DFT results

IrNi3Ge2Si2 in Pm was studied in MACE-MPA-0 (machine-learned potential), where its E_f equals -0.43 eV/atom.